diamond(100)-(2×1), with one H on each dimer atom, after replacing 11.9 H per nm² by Cl, reaction H(surface) + 1/2 Cl2(g) → Cl(surface) + 1/2 H2(g), surface area of 1.01 nm² per cell by HSE06//r²SCAN+rVV10 (remark: r2SCAN+rVV10 missed its lab check on metals) → mean reaction energy (from zero up to this coverage) 0.83 eV
the reaction Pt(CH3)3(Cp)* + O* → Pt(cyclo[CCHCHCHCH])(CH3)3* + OH* on Pt(111) by optB88-vdW//rev-vdW-DF2 (remark: this method puts whole depositions too far uphill; an adsorbate's ring lies on the surface, and has nearly left its metal; a pose with a barely broken bond is lower) → reaction energy (each species adsorbed separately) -1.50 eV
α-cristobalite SiO2(101) with 4.9 single silanols per nm², band of the Si-O stretch of O bonded to Ir and Si (one mode per cell) at the reacting site after the step O-H* + Ir(MeCp)(chd) → O-Ir(chd)* + MeCpH (chd = 1,3-cyclohexadiene), 1.6 nm² cell by PBEsol (remark: not checked against measurements; the product may have lower forms; rough, from few k-points) → infrared intensity (per cell, summed over both in-plane directions) 24 km/mol
amorphous Ga-Zn-O with Ga:Zn = 1:2, O atom (bonded to 1 Ga and 2 Zn; 2.99 Å from the defect) at an O vacancy with one H 3.9 Å away (charge -1; as H on metal; the missing O was bonded to 1 Ga and 3 Zn; the metals nearest to the vacant site are Zn at 1.5 Å, Zn at 1.6 Å, Zn at 1.8 Å, Zn at 2.0 Å and Zn at 3.3 Å) by r²SCAN (remark: such values missed their lab check; a learned potential made the glass; metals trap two of the electrons, and in HSE06 such forms are almost never as stable as charge +1; the sign means little, as η is near 1) → quadrupole coupling C_Q of ¹⁷O -3.93 MHz, field-gradient asymmetry η 0.94
monoclinic zirconia, germanium replacing zirconium neighboring the oxygen self-interstitial, charge 0, at a 4-fold site of O, C1 symmetry, atom: the defect's O, with 1 O, 1 Ge and 2 Zr as neighbours by r²SCAN (remark: the structure may be metastable in r2SCAN) → on-site force constant (stiffest axis, with all other atoms held) 30.4 eV/Å², on-site force constant (middle axis, with all other atoms held) 17.8 eV/Å², on-site force constant (softest axis, with all other atoms held) 3.53 eV/Å²
amorphous In-Zn oxide (In:Zn = 1:2), Zn atom (bonded to 4 O; 3.54 Å from the defect) at an O vacancy holding two H (charge 0; as two H on metals; the missing O was bonded to 1 In and 3 Zn; nearest metals Zn at 1.9 Å, Zn at 2.0 Å, In at 2.1 Å, Zn at 2.7 Å and Zn at 2.9 Å) by LAK on r²SCAN geometries (remark: such values missed their lab check; a learned potential made the glass) → quadrupole coupling C_Q of ⁶⁷Zn 34.9 MHz
Ru(0001), with a quarter layer of O in hcp hollows (2×2), surface Ru atom (bonded to 9 Ru, and to Cl of the adsorbate; 1.2 Å below the adsorbate-free surface's top heavy atom; one of 3 alike) beside the adsorbed product of the step Si2Cl6 → SiCl3* + SiCl3* (SiCl3 = trichlorosilyl), coverage 0.99 per nm² by r²SCAN on r²SCAN+rVV10 geometries (remark: the product may have lower forms) → Bader charge of Ru (ground state) 0.10 e, Bader charge of Ru (with the core hole, counting its charge) -0.19 e, range of the initial-state Ru 3d5/2 shifts over the like atoms (highest less lowest) 0.17 eV
Sn diffusion along the Cu(111)/Ru(0001) coincidence interface, 13:12 surface unit cells, twist angle 16.1°, in-plane strain in Ru of -2.7% and -2.7% by r²SCAN (remark: this method missed its lab check; an idealized interface) → migration barrier of the pair of substitutional Sn and a vacancy on Cu sites (along [-101]) 0.97 eV, migration barrier of the pair of substitutional Sn and a vacancy on Cu sites (along [1-21]) 0.97 eV
ditungsten carbide (W2C) [P-31m], Sn_i migration by r²SCAN → Bader charge of Sn (in the lowest state) 0.37 e, magnetic moment of Sn (in the lowest state) 0 μB, relaxation volume (in the lowest state) 20.0 Å³, shortest Sn-C distance (in the lowest state) 2.36 Å, shortest Sn-W distance (in the lowest state) 2.57 Å
a-InGaZnO (In:Ga:Zn = 1:1:4), O atom (neighbours Zn at 1.96 Å (which has 4 O), Zn at 2.04 Å (4 O), Zn at 2.05 Å (4 O), In at 2.14 Å (5 O); 2.43 Å from the defect) at an O vacancy (charge +2; the missing O was bonded to 1 In and 3 Zn; nearest metals Zn at 1.8 Å, Zn at 2.0 Å, Zn at 2.2 Å, In at 2.4 Å and Ga at 3.5 Å) by r²SCAN ΔSCF (remark: not checked against measurements; a learned potential made the glass; without the cell's charged background, about 0.2 eV higher per unit of positive charge) → core-level O 1s binding-energy shift (relative to its element's mean in the defect-free film) 0.25 eV
rutile (titanium dioxide), rhodium replacing titanium, total magnetization 2 μB (charge +1) and 1 μB (charge 0), defect in a metastable atomic configuration at charges +1 and 0 by HISS (remark: depends on the cell's size) → mass-weighted displacement ΔQ between the charge states (+1/0) 2.11 amu^½ Å, largest displacement of an atom between the charge states (+1/0) 0.14 Å
a single Al adatom on Rh(100) by r²SCAN+rVV10 (remark: the program warned about an electronic state) → distance to the nearest Rh atom (at its lowest site) 2.44 Å, height above the clean surface's outermost atom (at its lowest site) 1.50 Å, Bader charge (at its lowest site) 1.48 e, magnitude of its Hirshfeld spin moment (at its lowest site) 0.00 μB
MgZnO2 (Pmc21) with Ga on 3.12% of the Zn sites (6.6×10²⁰ cm⁻³), ordered alloy, periodic array of neutral dopants, at the undoped r2SCAN lattice, no spin-orbit coupling by r²SCAN (remark: not checked against measurements) → band velocity relative to the undoped band's (corrected for the array's band folding, at the Fermi surface) 1, spectral weight kept by the unfolded band (at the Fermi surface) 98 %, share of the band on Ga (at the Fermi surface) 2.3 %, share of the band on the replaced atom before doping (at the Fermi surface) 1.0 %
cubic yttrium oxide, aluminum replacing yttrium neighboring aluminum replacing yttrium, lowest-energy configuration for each charge state by HSE06 (remark: not checked against measurements) → relaxation volume (charge -1, Fermi level at the valence band top) -19.3 Å³, relaxation volume (charge -1, Fermi level at the conduction band bottom) -23.9 Å³
a-InGaZnO (In:Ga:Zn = 3:1:1), Ga atom (bonded to 4 O; 3.73 Å from the defect) at an O vacancy (charge +2; the missing O was bonded to 2 In and 2 Zn; nearest metals Zn at 2.2 Å, In at 2.5 Å, Zn at 2.6 Å, In at 2.7 Å and Zn at 3.6 Å) by r²SCAN (remark: not checked against measurements; a learned potential made the glass; without the cell's charged background, about 0.2 eV higher per unit of positive charge; with the core hole its sign may differ) → initial-state Ga 1s binding-energy shift (relative to its element's mean in the defect-free film) 0.23 eV, initial-state Ga 1s binding-energy shift (relative to the same atom without the defect) 0.03 eV
ZrSSe over SnSe2 (Se, Zr and S planes from the bottom up) under AbC AcB-to-AbC BaC sliding, site letters run upward, cations lowercase and anions uppercase, layers constrained to equal in-plane lattice constants by r²SCAN+rVV10 (remark: not checked against measurements) → interlayer binding energy (in AbC BaC stacking) 16.62 meV/Å², sliding barrier (out of AbC BaC stacking) 18.98 meV per unit cell, sliding barrier per area (out of AbC BaC stacking) 1.539 meV/Å², sliding barrier (out of AbC AcB stacking) 9.28 meV per unit cell, peak interlayer shear stress (out of AbC BaC stacking) 332 MPa
Al2SiO5 glass, reaction Al-O + NH3 → Al-NH2 + H-O of one molecule with one Al-O bond, on average for 2 bonds taken as representative by PBE0-D3(BJ) on r²SCAN+rVV10 geometries (remark: barely checked against measurements; a learned potential made the glass; probably about 0.2 eV too low, to judge by coupled cluster on molecules; the search is unsure in glasses with a metal; at some sites the attacked bond doesn't fully break) → transition-state energy (relative to the free gas and the empty glass) 2.76 eV
Ti(OH)Br3 + H2O → Ti(OH)2Br2 + HBr (gas-phase protonolysis) by r²SCAN-D4//ωB97X-D3(BJ) (remark: the same calculation in ωB97M-V missed its lab check on transition metals' reaction enthalpies) → reaction enthalpy at 298 K 13.9 kJ/mol
InGaZnO4 glass, one Kr atom, closest guest–host pair Kr···Zn at 2.53 Å, in one cell's bottleneck centred 0.84 Å from the nearest atom of the glass without the guest by PBE0-D3(BJ) on r²SCAN+rVV10 geometries (remark: not checked against measurements; a learned potential made the glass; bonds of the glass change; the gas only turns or shifts at the saddle; one of the path's saddles is unconfirmed, so the barrier may be too low; a lower path may be missing) → barrier to permeation (highest point of the easiest path through the glass, relative to the free gas) 5.03 eV, barrier to diffusion (highest point of the easiest path through the glass, relative to the lowest site) 2.85 eV
Pd at the coincidence interface of Cu(111) with C-terminated 3C-SiC(-1-1-1), one solute atom per 0.72 nm², matched at 13:9 surface cells, rotated by 13.9°, SiC strained by -1.4% and -1.4% by RPBE (remark: the same calculation in r2SCAN missed its lab check; an idealized interface, with no sites tried inside the SiC; includes a transfer of charge that parted faces wouldn't have) → Rice-Wang change in the work of separation per solute atom (negative if embrittling) (solute on the SiC fracture surface) 0.64 eV
a Si dangling bond (backed by two N and one O) near the interface of Si4O5N2 on Si(001), 4.1 Å into the amorphous Si4O5N2 from interface 1, total charge 0, reaction: Si-H + HCl → Si-Cl + H2 by RPBE (remark: one path at one site in one model; not checked against measurements) → energy of the initial state relative to the neutral passivated site alone and HCl in the gas 1.31 eV, energy of the transition state relative to the neutral passivated site alone and HCl in the gas 1.92 eV, energy of the final state relative to the neutral passivated site alone and HCl in the gas 1.11 eV, reaction energy from separated reactants to separated products 1.01 eV
dissociation of adsorbed AlI3 into adsorbed AlI2 and I on the Al/Rh-terminated RhAl(110) surface by rev-vdW-DF2 (remark: this method missed its lab check; it probably has a faster way to split; no saddle, as the path falls straight to the products; the top lies below the separated reactants or products) → energy of the proposed path's top above the adsorbed reactant -0.03 eV
Hf(MeCp)2 adsorbed on Si-terminated HfSi(210) (axes b < c < a) by RPBE//rev-vdW-DF2 (remark: the same calculation in rev-vdW-DF2 missed its lab check) → formation energy (against Hf(s), CH4(g) and H2(g)) 13.55 eV
4H-silicon carbide, arsenic replacing silicon neighboring boron replacing silicon, 4H polytype, charge 0, on the Si site with 4 C at 1.88 to 1.89 Å and the Si site with 4 C at 1.89 to 1.90 Å, atom: C with 1 B at 1.77 Å, 2 Si at 1.90 to 1.91 Å and 1 As at 1.93 Å, 1.8 Å from the defect by r²SCAN ΔSCF (remark: such values missed their lab check) → core-level C 1s binding-energy shift (relative to the same site in the perfect crystal) 0.56 eV, core-level C 1s binding-energy shift (relative to the mean over C's sites in the perfect crystal) 0.58 eV, initial-state part of the C 1s shift (relative to the same site in the perfect crystal) 0.73 eV, final-state (screening) part of the C 1s shift (relative to the same site in the perfect crystal) -0.17 eV
hexagonal lanthanum oxide, bismuth replacing lanthanum, charge -2, atom: Bi with 4 O at 2.34 to 2.48 Å, part of the defect by r²SCAN ΔSCF (remark: such values missed their lab check, which had only other elements; metastable, as the same atoms form a lower defect; the frozen core may make Bi's shifts too large) → core-level Bi 4f binding-energy shift (relative to Bi on La's site at charge 0) -1.66 eV, initial-state part of the Bi 4f shift (relative to Bi on La's site at charge 0) -1.33 eV, final-state (screening) part of the Bi 4f shift (relative to Bi on La's site at charge 0) -0.33 eV
intermediate in the aqueous oxidation of the Si-Si bond of SiHF2-SiH3 (a cluster model of silicon) by H2O2 with HF, 3 further explicit waters, etchant at 1 mol/L, its parts already together, multistep oxidation; at this point: adduct by ωB97M-V/SMD//B3LYP-D4 → Si-Si Wiberg bond order (bond to the leaving group) 0.92, intrinsic atomic orbital charge on the central Si 1.30 e, intrinsic atomic orbital charge on the leaving Si 0.31 e, Si-O Wiberg bond order (new bond) 0.42
tin disulfide (SnS2) [P-3m1], 1T polytype, shearing of (0001) planes in the [1-100] direction, other stresses allowed to relax by r²SCAN+rVV10 (remark: the indices depend on the axes' setting, which may be turned 180° about c from the usual one) → gap between the layers (at 0% shear strain) 3.029 Å, gap between the layers (at 1.4% shear strain) 3.031 Å, gap between the layers (at 3.5% shear strain) 3.043 Å, gap between the layers (at 5.2% shear strain) 3.059 Å, gap between the layers (at 6.1% shear strain) 3.069 Å, gap between the layers (at 7% shear strain) 3.079 Å
Mg impurity at the Σ27 (115)/[1-10] symmetric tilt grain boundary in fcc Cu, Cu-site substitution, solute areal density 1.0 nm⁻² by LAK + Landauer transport (remark: the same calculation in r2SCAN missed its lab check on pure metals' clean boundaries; may depend on the cell's size; may not be converged; the boundary changed form in its last relaxation) → specific resistance added to the clean boundary's 0.007 fΩ m², specific resistance 0.132 fΩ m², mean electron reflection probability 12.9 %, Landauer conductance per area 0.9814 ×10¹⁵ S/m²
gaseous Mo(CO)5(SMe2), name: pentacarbonyl(dimethyl sulfide)molybdenum by ωB97X-D3(BJ) → shortest Mo-C distance (center to ligand) 1.992 Å, longest Mo-C distance (center to ligand) 2.058 Å, Mo-S distance 2.528 Å, smallest C-Mo-C angle 89 degrees, largest C-Mo-C angle 180 degrees, smallest C-Mo-S angle 89 degrees
Si(100)-2×1 with the dangling bond of every dimer atom saturated by one H, etch step (*Si)2(*SiH)Si(NH2) + HCl(g) → (*Si)2SiCl(NH2) + *SiH2 (HCl breaking the Si-Si dimer bond), simulation cell of 1.18 nm² by RPBE//r²SCAN+rVV10 (remark: not checked against measurements) → reaction energy (from the separated reactants to the product) -0.24 eV
a-InGaZnO (In:Ga:Zn = 2:1:3), Zn atom (bonded to 4 O; 2.48 Å from the defect) at interstitial H (charge -1; as a hydroxyl; nearest metals Zn at 2.3 Å, Zn at 2.3 Å, Zn at 2.5 Å, Zn at 2.6 Å and Zn at 2.8 Å) by LAK on r²SCAN geometries (remark: such values missed their lab check; a learned potential made the glass; metals trap two of the electrons, and in HSE06 such forms are almost never as stable as charge +1; includes a lasting rearrangement of the glass; the sign means little, as η is near 1) → quadrupole coupling C_Q of ⁶⁷Zn 17.6 MHz
(001)-oriented polar orthorhombic ZrO2 (space group Pca2_1) between short-circuited (110)-oriented platinum electrodes, 8 cation planes thick, fcc Pt strained to fit the film, abrupt single-domain model, polarization counted from cubic fluorite, polarized from bottom to top, with one O moved from the film's outermost layer into the electrode at the top interface, one per 80 Å², neutral cell by LDA on r²SCAN+rVV10 geometries (remark: the same calculation in r2SCAN+rVV10 missed its lab check; the electrode is strained by up to 5.3%; an electrode reconstructed; the defect may be spread over several sites; includes a change in the film far from the defect) → energy to move that O into the electrode 2.88 eV